optPBE-vdW gives Ni₂CoFe₃ [No. 47] a computed band gap of 0.00 eV.